fluorinated β-Ga2O3(010), with 11.6 F per nm², reaction Ga(acnac)2* + F* + Hacnac(g) → Ga(acnac)3* + HF(g) (acnac = 4-iminopent-2-en-2-olate) at a top Ga atom (originally bonded to 3 F and 2 O), 1.37 nm² cell by rev-vdW-DF2//r2SCAN+rVV10 (remark: not checked against measurements; a state may be metastable; the surface is metastable, as it has a lower form) -> ΔE_rxn for the ligand-uptake step -0.40 eV
HfF4 (-111), reaction HfCl* + F* + SiCl4(g) → HfCl2* + SiFCl3(g) at a top Hf atom (originally bonded to 6 F), 1.78 nm² slab cell by rev-vdW-DF2//r2SCAN+rVV10 (remark: not checked against measurements) -> ΔE_rxn for the ligand-uptake step -0.25 eV
α-AlF3(01-12) with a single AlF3 ad-unit, reaction Al(tfac)* + F* + Htfac(g) → Al(tfac)2* + HF(g) (tfac = trifluoroacetylacetonate) at the added Al atom (originally bonded to 5 F), 1.92 nm² slab cell by rev-vdW-DF2//r2SCAN+rVV10 (remark: not checked against measurements; a state may be metastable) -> ΔE_rxn for the ligand-uptake step -0.72 eV
amorphous form of GaF3, reaction Ga(C2H5)2* + F* + Zn(C2H5)2(g) → Ga(C2H5)3* + ZnF(C2H5)(g) at a top Ga atom (originally bonded to 5 F), 1.39 nm² slab cell by r2SCAN+rVV10 (remark: not checked against measurements; a state may be metastable; one site of one small amorphous model) -> ΔE_rxn for the ligand-uptake step 0.54 eV
(10-14) CoCl2 with one additional CoCl2 unit, reaction Co* + NMe3(g) → Co(NMe3)* at the added Co atom (originally bonded to 4 Cl), 1.49 nm² slab cell by rev-vdW-DF2//r2SCAN+rVV10 (remark: not checked against measurements) -> ΔE_rxn for the ligand-uptake step -1.88 eV
amorphous HfOF2, reaction Hf(C2H5)* + F* + C2H6(g) → Hf(C2H5)2* + HF(g) at a top Hf atom (originally bonded to 6 F), 1.39 nm² cell by ωB97M-V//r2SCAN+rVV10 (remark: not checked against measurements; a state may be metastable; one site of one small amorphous model) -> ΔE_rxn for the ligand-uptake step 2.15 eV
fluorinated anatase TiO2(101), with 10.3 F per nm², reaction Ti* + F* + H2(g) → TiH* + HF(g) at a top Ti atom (originally bonded to 4 O and 2 F), 1.16 nm² cell by RPBE//r2SCAN+rVV10 (remark: not checked against measurements; a state may be metastable) -> ΔE_rxn for the ligand-uptake step 1.53 eV
fluorinated (110)-oriented rutile SnO2 with a surface fluorine concentration of 9.3 atoms nm⁻², reaction Sn(C2H5)3* + F* + Zn(C2H5)2(g) → Sn(C2H5)4* + ZnF(C2H5)(g) at a top Sn atom (originally bonded to 5 O and 1 F), 1.29 nm² slab cell by HSE06-D3(BJ)//r2SCAN+rVV10 (remark: not checked against measurements; a state may be metastable; sensitive to the slab's thickness) -> ΔE_rxn for the ligand-uptake step 1.22 eV
SnF4 (001), reaction Sn* + F* + HBr(g) → SnBr* + HF(g) at a top Sn atom (originally bonded to 6 F), 1.65 nm² slab cell by r2SCAN+rVV10 (remark: not checked against measurements) -> ΔE_rxn for the ligand-uptake step -0.48 eV
(110) ZnF2 with one additional ZnF2 unit, reaction Zn* + F* + HCOOH(g) → Zn(HCOO)* + HF(g) at the added Zn atom (originally bonded to 5 F), 1.65 nm² slab cell by RPBE//r2SCAN+rVV10 (remark: not checked against measurements) -> ΔE_rxn for the ligand-uptake step -0.26 eV
CuCl (110), reaction Cu* + PEt3(g) → Cu(PEt3)* at a top Cu atom (originally bonded to 3 Cl), 1.60 nm² slab cell by HSE06-D3(BJ)//r2SCAN+rVV10 (remark: not checked against measurements; the whole slab distorted, so it may not be the real surface) -> ΔE_rxn for the ligand-uptake step -1.79 eV
fluorinated m-HfO2(-111) with 18.3 F/nm², reaction Hf(OCH3)3* + F* + CH3OH(g) → Hf(OCH3)4* + HF(g) at a top Hf atom (originally bonded to 6 F; already out on the surface, 6.3 Å from its lattice site), rebuilt surface geometry, in-plane cell area 1.31 nm² by rev-vdW-DF2//r2SCAN+rVV10 (remark: not checked against measurements; includes a rearrangement of the surface; the surface has many rebuilt forms, and lower ones may exist; the surface is metastable, as it has a lower form) -> ΔE_rxn for the ligand-uptake step 0.23 eV